DFT results

| compound | space group | system | theory | result | experimental value |
|---|---|---|---|---|---|
| cubic TiSiO4 | F-43m, cubic | - | SevenNet-l3i5 (machine-learned potential) | Voigt–Reuss–Hill shear modulus 24.26 GPa; modulus of elasticity (Hill average) 67.59 GPa; highest Γ-point phonon frequency of the simulation cell 1062 cm-1 | - |
| triclinic CdAl2Se2Te2 | P1, triclinic | - | PET-OMAD-S (machine-learned potential) | Voigt–Reuss–Hill shear modulus 18.45 GPa; modulus of elasticity (Hill average) 46.88 GPa; highest Γ-point phonon frequency of the simulation cell 373.0 cm-1; E_rel (reference: C2 ordering, 67% unlike pairs) 34.34 meV/atom | - |
| cubic GaB3P4 | P-43m, cubic | - | PBE+D3(BJ) | Voigt–Reuss–Hill shear modulus 110.4 GPa; modulus of elasticity (Hill average) 261.9 GPa; C11 258.1 GPa; C12 79.40 GPa; C44 127.3 GPa | - |
| trigonal CdSiMoO6 | P312, trigonal | - | PET-OMat-S+D3(BJ) (machine-learned potential) | Voigt–Reuss–Hill shear modulus 57.98 GPa; modulus of elasticity (Hill average) 152.3 GPa; C11 300.5 GPa; C12 146.8 GPa; C13 73.08 GPa; C33 148.6 GPa | - |
| rock-salt TlBr | Fm-3m, cubic | - | DFT-PBE | Voigt–Reuss–Hill shear modulus 6.48 GPa; modulus of elasticity (Hill average) 17.19 GPa; C11 34.99 GPa; C12 7.10 GPa; C44 3.66 GPa | TlBr (Pm-3m): shear modulus = 8.7 GPa, Young's modulus = 24 GPa |
| trigonal Hg2Zn6S7Se | P3m1, trigonal | - | SevenNet-0 (machine-learned potential) | Voigt–Reuss–Hill shear modulus 23.28 GPa; modulus of elasticity (Hill average) 61.96 GPa; C11 92.30 GPa; C12 48.44 GPa; C13 38.77 GPa; C33 112.6 GPa | - |
| Pd3Fe | Pmmn | - | MEAM (force field) | Voigt–Reuss–Hill shear modulus 46.01 GPa; modulus of elasticity (Hill average) 126.7 GPa; energy relative to the Pm-3m phase 34.07 meV/atom; ν_H 0.376; isotropic aggregate V_P 4.608 km/s; speed of sound (shear waves, polycrystal) 2.052 km/s | - |
| trigonal Mg4TiSiO8 | P3m1, trigonal | - | PET-OMat-S (machine-learned potential) | Voigt–Reuss–Hill shear modulus 49.84 GPa; modulus of elasticity (Hill average) 129.2 GPa; C11 144.1 GPa; C12 75.63 GPa; C13 61.04 GPa; C33 299.7 GPa | - |
| monoclinic PbSi2N4 | Pm, monoclinic | - | MACE-MPA-0 (machine-learned potential) | Voigt–Reuss–Hill shear modulus 51.44 GPa; modulus of elasticity (Hill average) 137.8 GPa | - |
| orthorhombic PtCoNi2B2 | Fmm2, orthorhombic | - | MACE-MPA-0 (machine-learned potential) | Voigt–Reuss–Hill shear modulus 63.39 GPa; modulus of elasticity (Hill average) 175.8 GPa; ν_H 0.387; isotropic aggregate V_P 5.544 km/s; speed of sound (shear waves, polycrystal) 2.381 km/s; Debye temperature Θ_D from the average sound velocity 375.2 K | - |
| rhombohedral Li2PBiO6 | R3, rhombohedral | - | MACE-MPA-0 (machine-learned potential) | Voigt–Reuss–Hill shear modulus 25.63 GPa; modulus of elasticity (Hill average) 67.38 GPa; C11 214.2 GPa; C12 93.02 GPa; C13 -2.65 GPa; C33 68.71 GPa | - |
| hexagonal RbSn2AsBr2 | P-6m2, hexagonal | - | rev-vdW-DF2 | Voigt–Reuss–Hill shear modulus 12.07 GPa; modulus of elasticity (Hill average) 31.73 GPa; C11 36.90 GPa; C12 23.00 GPa; C13 20.52 GPa; C33 58.33 GPa | - |
| cubic Cd3HgS4 | P-43m, cubic | - | DFT-PBEsol | Voigt–Reuss–Hill shear modulus 17.24 GPa; modulus of elasticity (Hill average) 47.33 GPa; C11 74.36 GPa; C12 55.55 GPa; C44 25.85 GPa | - |
| orthorhombic HfTi2VO8 | Pmmm, orthorhombic | - | CHGNet 0.3.0 (machine-learned potential) | Voigt–Reuss–Hill shear modulus 73.74 GPa; modulus of elasticity (Hill average) 199.0 GPa; ν_H 0.350; isotropic aggregate V_P 7.510 km/s; speed of sound (shear waves, polycrystal) 3.612 km/s; Debye temperature Θ_D from the average sound velocity 542.0 K | - |
| RbPbBr3 | Pm-3m | at 2 GPa | PW91 | Voigt–Reuss–Hill shear modulus 9.04 GPa; modulus of elasticity (Hill average) 24.52 GPa; C11 65.94 GPa; C12 9.58 GPa; C44 3.17 GPa | - |
| Ag3CuNi2Sn2 | P-4m2 | - | SevenNet-0 (machine-learned potential) | Voigt–Reuss–Hill shear modulus 14.59 GPa; modulus of elasticity (Hill average) 41.80 GPa; C11 123.3 GPa; C12 92.55 GPa; C13 94.05 GPa; C33 117.8 GPa | - |